crystal, symmetry, case, method, result
Mn2FeAl3, P4/mmm, "(110) surface, 6.0 Å film", r²SCAN, magnetic moment 1.4 μB per atom
monoclinic Ag₂GeIn₂O₆, C2/m, -, r²SCAN, electron effective mass 0.39 electron masses